Calculated properties

Formula & Space group & Functional & Result \\
\hline
Ga2GeO5 & Pbcm & r²SCAN & enthalpy of formation -1.96 eV/atom \\
Y9Sn4Se10 & Cmmm & r²SCAN & volume per atom 26.0 Å3/atom \\